Cu14ZnIn [P4/mmm], neutral Cu vacancy (site 4 of 5), 32-atom cell, from the pure elements / GGA-PBEsol / formation energy: 1.4 eV
SnMgRbCs [Amm2, #38], Mg_Sn^{0} defect (site 1 of 2), 32-site supercell, all Δμ = 0 relative to the elemental phases / HSE / formation energy: 1.9 eV
Ga5InSe5S [Cm, #8], v_Se^{0} defect (site 1 of 5), 36-site supercell, all Δμ = 0 relative to the elemental phases / rVV10 / formation energy: 2.7 eV
PtIr5Sc6 [Cmmm, #65], Sc_Ir^{0} defect (site 1 of 3), 36-site supercell, all Δμ = 0 relative to the elemental phases / vdW-DF2 (remark: doubtful: it includes the strain energy of another functional's geometry) / formation energy: 3.3 eV
TiZrBa2O6 [Fm-3m, #225], Zr_Ba^{0} defect, 30-site supercell, all Δμ = 0 relative to the elemental phases / r2SCAN+D3(BJ)-ATM / formation energy: 3.4 eV
Zn3Ag9La [P-1, #2], v_Zn^{0} defect (next to 10 Ag), 26-site supercell, all Δμ = 0 relative to the elemental phases / HSE (remark: doubtful: it includes the strain energy of another functional's geometry) / formation energy: 0.9 eV
GaFeV2 [Ama2, #40], neutral vanadium-on-Ga antisite defect, 32-site supercell, all Δμ = 0 relative to the elemental phases / HSE (remark: doubtful: it includes the strain energy of another functional's geometry) / formation energy: 0.7 eV
PtRh3Y4 [P4/mmm, #123], v_Rh^{0} defect (site 1 of 3), 32-site supercell, all Δμ = 0 relative to the elemental phases / PET-MAD-S 1.6 (machine-learned potential) / formation energy: 1.9 eV
ZnHg2Cd5S8 [Cm, #8], v_Cd^{0} defect (site 3 of 5), 48-site supercell, all Δμ = 0 relative to the elemental phases / PET-OMat-S (machine-learned potential) / formation energy: 3.1 eV
Ni4PdPt4Fe3 [Pm, #6], Ni_Fe^{0} defect (next to 5 Ni and 7 Pt), 24-site supercell, all Δμ = 0 relative to the elemental phases / PET-OMat-S (machine-learned potential) / formation energy: 0.4 eV
InAuPd2 [P4/mmm, #123], C_i^{0} defect, 32-site supercell, all Δμ = 0 relative to the elemental phases / r2SCAN-L (remark: doubtful: it includes the strain energy of another functional's geometry) / formation energy: 3.7 eV
Ga6NP5 [C222], neutral O interstitial, 24-atom cell, from the pure elements / revTPSS (remark: doubtful: it includes the strain energy of another functional's geometry) / formation energy: -1.2 eV
RbK2LaI6 [R3], neutral I vacancy (site 2 of 2), 30-atom cell, from the pure elements / r²SCAN / formation energy: 3.7 eV
RuMo4Ti3N8 [Cm, #8], v_N^{0} defect (site 3 of 8), 32-site supercell, all Δμ = 0 relative to the elemental phases / HSE (remark: doubtful: it includes the strain energy of another functional's geometry) / formation energy: 2.1 eV
Ga2CuInO4 [C2/m, #12], Ga_Cu^{0} defect, 32-site supercell, all Δμ = 0 relative to the elemental phases / HSE (remark: doubtful: it includes the strain energy of another functional's geometry) / formation energy: -0.5 eV
Mg4SnSiO8 [P3m1], neutral O vacancy (site 4 of 4), 42-atom cell, from the pure elements / MACE-MPA-0+D3(BJ) (machine-learned potential) / formation energy: 3.7 eV